Computed values

Task: estimate the DFT-r2SCAN result for the Ca-La-Cu compound Ca3LaCu in Cmcm.
Answer: net magnetic moment μ 0.00 Bohr magnetons per atom

Task: estimate the r2SCAN+rVV10 result for SrCrSi2O6 in P-1.
Answer: net magnetic moment μ 0.00 Bohr magnetons per atom

Q: What does r2SCAN+rVV10 give for Ta3I6Br in I4/m?
A: The net magnetic moment μ is 0.00 Bohr magnetons per atom.

Q: What does DFT-r2SCAN give for thallium ruthenium fluoride (TlRuF6) in R-3m?
A: The net magnetic moment μ is 0.00 Bohr magnetons per atom.

Q: What does r2SCAN+rVV10 give for Ba2InO3Cl in P4/nmm?
A: The net magnetic moment μ is 0.00 Bohr magnetons per atom.

Task: estimate the DFT-r2SCAN result for gadolinium uranium oxide (Gd2UO5) in R-3m.
Answer: net magnetic moment μ 1.50 Bohr magnetons per atom

Task: estimate the DFT-r2SCAN result for Eu2ZnH4Br2 in C2/c.
Answer: net magnetic moment μ 1.56 Bohr magnetons per atom

Task: estimate the r2SCAN+rVV10 result for sodium phosphide (Na2P3) in Fmmm.
Answer: net magnetic moment μ 0.00 Bohr magnetons per atom

Q: What does DFT-r2SCAN give for strontium copper oxide (Sr2Cu2O5) in Aem2?
A: The net magnetic moment μ is 0.00 Bohr magnetons per atom.

Task: estimate the DFT-HSE06 result for copper cobalt fluoride (CuCoF6) in P312.
Answer: net magnetic moment μ 0.25 Bohr magnetons per atom

Q: What does r2SCAN+rVV10 give for potassium cadmium chloride (KCdCl3) in R-3?
A: The net magnetic moment μ is 0.00 Bohr magnetons per atom.

Task: estimate the DFT-r2SCAN result for cadmium gold fluoride (CdAuF7) in P-1.
Answer: net magnetic moment μ 0.00 Bohr magnetons per atom

Task: estimate the DFT-r2SCAN result for Fe2(NH3)2Se3 in R32.
Answer: net magnetic moment μ 0.00 Bohr magnetons per atom

Q: What does DFT-PBE give for B2 MnZn?
A: The net magnetic moment μ is 0.00 Bohr magnetons per atom.

Task: estimate the r2SCAN+rVV10 result for Ra2YBiO6 in Fm-3m.
Answer: net magnetic moment μ 0.00 Bohr magnetons per atom

Task: estimate the DFT-r2SCAN result for hafnium chromium phosphide (HfCrP) in Pnma.
Answer: net magnetic moment μ 0.00 Bohr magnetons per atom